First-principles data

Q: What does DFT-PBEsol give for Sn_Sb in CaZn2Sb2 in P-3m1 (substituted fraction x = 1/12)?
A: The energy of substitution is 0.7 eV.

Q: What does PET-OMAD-S (machine-learned potential) give for Sn_Si (next to 4 Si and 4 Zr) in ZrSi2 in Cmcm (+1.2% (001) epitaxial strain, dopant fraction 1/20)?
A: The energy of substitution is 0.5 eV.

Q: What does DFT-PBEsol give for I_S (site 4 of 5) in ZnS in Cm (substituted fraction x = 1/15) (remark: doubtful: it includes the strain energy of another functional's geometry)?
A: The energy of substitution is 2.6 eV.

Task: estimate the MACE-MPA-0 (machine-learned potential) result for B_N (next to 6 Zr) in Zr2NbN3 in P-3m1 (substituted fraction x = 1/12).
Answer: energy of substitution 1.7 eV

Q: What does r2SCAN+D3(BJ) give for I_Te in Hf2S2SeTe in P3m1 (substituted fraction x = 1/4)?
A: The energy of substitution is -0.2 eV.

Task: estimate the SevenNet-0 (machine-learned potential) result for As_S (site 2 of 3) in Sn2S3Te in P3m1 (substituted fraction x = 1/12) (remark: doubtful: it includes the strain energy of another functional's geometry).
Answer: energy of substitution 0.9 eV

Q: What does DFT-PBEsol give for Ge_Ga in InGaAl2N4 in Pm (substituted fraction x = 1/4)?
A: The energy of substitution is 1.7 eV.

Task: estimate the SevenNet-l3i5 (machine-learned potential) result for Ga_Si (site 1 of 2) in Ge2Si in P3m1 (+4.5% (0001) biaxial strain ({111} of the parent cubic lattice), 1 out of 8 replaced).
Answer: energy of substitution -0.1 eV